Crystal & Space group & experiment & Theory & Remark & E$_f$ [eV per atom] \\
\hline
ScInGa$_2$O$_6$ & R3 & - & GGA-PBE & doubtful: it includes the strain energy of another functional's geometry & -2.13 \\
Zr$_3$HfO$_8$ & R$\bar{3}$m & - & SevenNet-0 (machine-learned potential) & - & -3.36 \\
Sn$_3$PtS$_8$ & R$\bar{3}$m & - & PET-MAD-S 1.6 (machine-learned potential) & - & -0.51 \\
CoAl & Imma & CoAl (ξ): formation enthalpy = -110 kJ/mol & optB88-vdW & doubtful: it includes the strain energy of another functional's geometry & -0.30 \\
CoNi$_2$Cu$_3$Sn$_2$ & Pm & - & MACE-MPA-0 (machine-learned potential) & - & -0.02 \\
Hf$_2$S$_2$TeSe & P3m1 & - & PBE+D3(BJ) & - & -1.37 \\
PdNi & R$\bar{3}$m & - & LDA & doubtful: it includes the strain energy of another functional's geometry & 0.10 \\
Zn5HgS6 & P3m1 & - & r²SCAN & - & -0.83 \\